First-principles data

[r2SCAN] tetragonal BaAlSiF (space group #129), (100)-oriented surface, 12.6 Å thick film: E_vac − E_CBM = 3.16 eV
[r2SCAN] ScIn3Al4N8 (space group C2), O substituting for N (site 1 of 4), 1 in 16: a = 6.665 Å, cell length b = 9.131 Å, c = 6.672 Å, ⟨d⟩ from the doped site to its 2 NNs = 1.866 Å, per-atom volume change ΔV/V0 = 0.654 %
[SevenNet-l3i5 (machine-learned potential)] orthorhombic RuAg6Ir2 (space group #71): ΔEf = 0.50 eV/atom
[r2SCAN] monoclinic Pb2SeO4F2 (space group #15), (001)-oriented surface, 8.3 Å thick film: surface energy γ = 0.32 J m⁻²
[OFR2] 1T-titanium(IV) telluride, Sc atom occupying a Ti lattice site, 1 out of 9: electronic DOS in a window of about ±0.4 eV centered on the Fermi energy = 0.409 states/eV per atom
[r2SCANh] tetragonal Mg2AgInS4 (space group #121), Ga atom occupying a Mg lattice site, 1 out of 10 (remark: doubtful): net spin magnetic moment per cell = 1 μ_B
[r2SCAN] hexagonal Pd6Sn2Te (space group #189), neutral Pd vacancy (12-fold site), pure-element reservoirs, 27-atom supercell: ΔEf = 0.69 eV
[HSE06] rhombohedral Pb2SnBr6 (space group #166), Ga atom occupying a Sn lattice site, 1 out of 4: computed widest gap in the density of states around EF = 1.108 eV, computed energy gap between occupied and unoccupied states = 0.774 eV, net spin magnetic moment per cell = 1 μ_B, highest spin magnetic moment among all atomic sites = 0.391 μ_B
[rVV10] rhombohedral As3Se4 (space group #166), two-dimensional crystal, number of layers: 2 (remark: doubtful): cleavage energy Ecl = 0.43 J m⁻²
[vdW-DF-cx] tetragonal CuInSn (space group #131), (101)-oriented surface, 7.3 Å thick film (remark: doubtful: it includes the strain energy of another functional's geometry): surface energy γ = 0.83 J m⁻²
[PBEsol] tetragonal VW (space group #129), (101)-oriented surface, 8.2 Å thick film: surface energy γ = 3.40 J m⁻²
[r2SCAN] orthorhombic GaAl2As3 (space group #36), (110)-oriented surface, 12.0 Å thick film: E_vac − E_CBM = 3.74 eV
[MACE-MPA-0 (machine-learned potential)] tetragonal Nb2CrMn (space group #123), neutral Cr vacancy, pure-element reservoirs, 32-atom supercell: ΔEf = 1.51 eV
[PBEsol+SOC] UIrSi3 (space group I4mm), (100) surface, 4.1 Å film: WF = 4.54 eV
[PBEsol] monoclinic Mg3HfTi2N6 (space group #12): bulk elastic modulus = 208 GPa
[TPSS] SrB2MnO6 (space group R-3), neutral Mn-on-Sr antisite, 40-atom cell, from the pure elements (remark: doubtful: it includes the strain energy of another functional's geometry): ΔEf = 4.77 eV
[HSE06] tetragonal BaAl2Sn2 (space group #129), (100)-oriented surface, 7.6 Å thick film: WF = 3.66 eV
[HSE06] NiSiP2 (space group P-4m2), neutral Ni vacancy, 32-atom cell: electronic DOS in a window of about ±0.4 eV centered on the Fermi energy = 0.282 states/eV per atom
[HSE12s] AgCu5P (space group P4/mmm), Te substituting for P, 1 in 4: electronic DOS in a window of about ±0.4 eV centered on the Fermi energy = 0.173 states/eV per atom
[r2SCAN+SOC] rhombohedral BaIrGa2 (space group #166): electronic DOS in a window of about ±0.2 eV centered on the Fermi energy = 0.628 states/eV per atom, mean Fermi velocity ⟨vF⟩ = 5.141 10⁵ m/s
[HSE06] rhombohedral GaAl5PAs5 (space group #146), neutral As vacancy (site 2 of 3), pure-element reservoirs, 24-atom supercell (remark: doubtful: it includes the strain energy of another functional's geometry): ΔEf = 4.30 eV
[HSE12s] tetragonal Ti5MoCo4 (space group #123), Hf atom occupying a Ti lattice site (site 2 of 3), 1 out of 20: electronic DOS in a window of about ±0.4 eV centered on the Fermi energy = 0.613 states/eV per atom
[LDA] fluorite-type PtSn2: electronic DOS in a window of about ±0.2 eV centered on the Fermi energy = 0.358 states/eV per atom, mean Fermi velocity ⟨vF⟩ = 8.793 10⁵ m/s
[HSE06] TiNb3CN3 (space group R3m), (11-20) surface, 4.6 Å film: electronic DOS in a window of about ±0.2 eV centered on the Fermi energy = 0.428 states/eV per atom